Computed values

Compound & Case & Functional & Remark & Result \\
\hline
methylated amorphous SiO2 (a model of SiOCH), with 2.8 Si-CH3 and 1.4 OH per nm² & tricarbonyl(trimethylenemethane)ruthenium adsorbed on a full inhibitor layer of butanoic acid (bound by nPrCOOH + OH* → C4H7O2* + H2O; 0.7 per nm²), 1.45 nm² cell, gas at 10 Pa & transition-state theory on HSE06-D3(BJ)//r2SCAN+rVV10 & not checked against measurements; one patch of a glass that a learned potential made; the slab may have a lower form; with estimated vibrations & log10 of the equilibrium fractional coverage by the intact molecule, ignoring reactions (250 °C) -8.4 \\
bare TiN(100) & tricarbonyl(trimethylenemethane)ruthenium adsorbed on a full inhibitor layer of N,N-dimethylaniline (bound by PhNMe2 → C8H10N* + ½ H2; 2.2 per nm²), less one molecule per cell,, 1.78 nm² cell, gas at 10 Pa & transition-state theory on r2SCAN+rVV10 & not checked against measurements; its electronic state is in doubt; with estimated vibrations & log10 of the equilibrium fractional coverage by the intact molecule, ignoring reactions (250 °C) -4.9 \\
non-crystalline Si$_3$N$_4$ with 4.3 surface NH$_2$ and 4.3 surface NH per square nanometer & MoCl5 adsorbed on a full inhibitor layer of benzoic acid (bound by PhCOOH + NH2* → C7H5O2* + NH3; 4.3 per nm²), 1.16 nm² slab cell, gas phase at 10 Pa & transition-state theory on r2SCAN+rVV10 & not checked against measurements; one patch of a glass that a learned potential made; the slab has a lower form; with estimated vibrations & log10 of the equilibrium fractional coverage by the intact molecule, ignoring reactions (400 °C) -8.6 \\
clean Ru(0001) & NH3 adsorbed on a full inhibitor layer of butanethiol (bound by BuSH → C4H9S* + ½ H2; 5.7 per nm²), 1.57 nm² slab cell, gas phase at 10 Pa & transition-state theory on rev-vdW-DF2//r2SCAN+rVV10 & r2SCAN+rVV10 missed its lab check on layers' densities and losses; includes a rearrangement of the surface & log10 of the equilibrium fractional coverage by the intact molecule, ignoring reactions (250 °C) -13.3 \\
Cu(100), with half a layer of Cl in fourfold hollows (c(2×2)) & H2 adsorbed, 1.01 nm² cell, gas at 10 Pa & transition-state theory on optB88-vdW//r2SCAN+rVV10 & not checked against measurements & log10 of the equilibrium fractional coverage by the intact molecule, ignoring reactions (250 °C) -6.5 \\
clean W(110) & isopropanol adsorbed, 1.13 nm² slab cell, gas phase at 10 Pa & transition-state theory on optB88-vdW//r2SCAN+rVV10 & not checked against measurements & log10 of the equilibrium fractional coverage by the intact molecule, ignoring reactions (250 °C) -2.3 \\
non-crystalline HfO$_2$ with 6.7 surface OH groups per square nanometer & acetic acid adsorbed, 1.19 nm² slab cell, gas phase at 10 Pa & transition-state theory on r2SCAN+rVV10 & not checked against measurements; one patch of a glass that a learned potential made & log10 of the equilibrium fractional coverage by the intact molecule, ignoring reactions (250 °C) -1.0 \\
non-crystalline Al$_2$O$_3$ with 7.2 surface OH groups per square nanometer & MoCl5 adsorbed on a full inhibitor layer of dichlorodimethylsilane (bound by SiMe2Cl2 + H* → SiC2H6Cl* + HCl; 3.6 per nm²), 1.11 nm² slab cell, gas phase at 10 Pa & transition-state theory on r2SCAN+rVV10 & not checked against measurements; one patch of a glass that a learned potential made; the slab has a lower form; with estimated vibrations & log10 of the equilibrium fractional coverage by the intact molecule, ignoring reactions (400 °C) -9.7 \\